NdOs2B2 in Fddd / r2SCAN meta-GGA / electrons per atom (filled shells, Nd 5d) 2.0 / band centre from the Fermi level (filled shells, Nd 5d) -2.73 eV / electrons per atom (filled shells, Os 5d) 6.9 / band centre from the Fermi level (filled shells, Os 5d) -2.86 eV / electrons per atom (filled shells, B 2p) 2.5 / band centre from the Fermi level (filled shells, B 2p) -3.61 eV